{"compound": "BaPdZn2Si", "space_group": "I4mm, No. 107", "method": "r2SCAN meta-GGA", "min. optical phonon freq. at Γ (imag. as negative) [cm⁻¹]": 78.70}
{"compound": "HfSnO4", "space_group": "Cmmm, No. 65", "method": "r2SCAN meta-GGA", "maximum first-shell bond length around tin [Å]": 2.078}
{"compound": "AlZr2Ti", "space_group": "P4/mmm", "system": "on the lattice of MgZr2Ti", "method": "r2SCAN meta-GGA", "(ρλ)_ab [10⁻¹⁶ Ω m²]": 12.00, "c-axis resistivity–mean free path product [10⁻¹⁶ Ω m²]": 17.67}
{"compound": "Sc2Ga2InN5", "space_group": "Immm", "method": "r²SCAN+D3(BJ)", "E_f [eV atom⁻¹]": -0.93}